Calculated properties

Compound & Symmetry & Case & Functional & Remark & Total spin moment per cell [μ_B] & Largest single-site spin moment (m_max) [μ_B] \\
\hline
Ga₃Al₉O₁₆N₂ & P1 & intermediate pair configuration & r2SCAN+D3(BJ) & - & 2 & 0.615 \\
tin carbide & I-4m2 & Bi_Sn defect, doped at 1 in 16, biaxially strained by -1.5% in the (001) plane & RPBE+D3 & doubtful: the moment doesn't fit the electron count, so bands are partly filled on this k-mesh & 0.777 & 0.078 \\
Mg₃H₂Cl₄ & I4/mmm & V_Mg⁰ defect (6-fold site), 36-atom supercell & WC & - & 2 & 0.830 \\
AlBNP & P3m1 & B_P⁰ defect, biaxially strained by -1% in the (0001) plane (ordered-cell indices), supercell of 36 atoms & GGA-PBE & doubtful & 0.215 & 0.033 \\